Computed values

[r2SCAN molecular dynamics] freestanding 1L h-BN, recoil ejection of B from the surface, kick 25° from the outward normal at a random open azimuth to the B atom, which has 3 B-N bonds to the surface and is outermost, 4.06 nm² cell at 0 K, one trajectory after a recoil of 21.0 eV: outward normal displacement of B at t = 3.34 fs = 0.57 Å, outward normal displacement of B at t = 6.62 fs = 1.07 Å, outward normal displacement of B at t = 10.61 fs = 1.56 Å, outward normal displacement of B at t = 15.41 fs = 2.04 Å, outward normal displacement of B at t = 20.91 fs = 2.51 Å, outward normal displacement of B at t = 28.61 fs = 3.03 Å